Simulation summary

Q: What does PBEsol ΔSCF on r2SCAN+rVV10 geometries give for a surface Cu atom (bonded to 9 Cu, and to N of the adsorbate; 0.2 Å above the adsorbate-free surface's top heavy atom; one of 2 alike) beside intact adsorbed SiMe2(NMe2)2 on uncovered (111) face of copper (surface concentration Γ = 1.14 nm⁻²) (remark: its lab check passed, but had no case like this)?
A: The core-level Cu 2p3/2 binding energy (from the Fermi level, calibrated to one measured line) is 932.44 eV and the core-level Cu 2p3/2 binding-energy shift (relative to the substrate's own line) is -0.37 eV.